DFT results

r²SCAN predicts that Rh2AgZn3 [Cmmm, #65] has an interband ε_2 at 0.5 eV of 21, an interband ε_2 at 0.75 eV of 30, an interband ε_2 at 1 eV of 31, an interband ε_2 at 1.25 eV of 31, an interband ε_2 at 1.5 eV of 26 and an interband ε_2 at 2 eV of 18.
r²SCAN predicts that LaRu2B2 [I4/mmm, #139] has an interband ε_2 at 3 eV of 11 and an interband ε_2 at 5 eV of 8.6.